{"formula": "tetragonal TaAl", "sg": "I41/amd", "case": "(001)-oriented surface, 10.7 Å thick film", "xc": "DFT-r2SCAN", "density of states within about 0.2 eV of the Fermi level [states/eV per atom]": 0.515}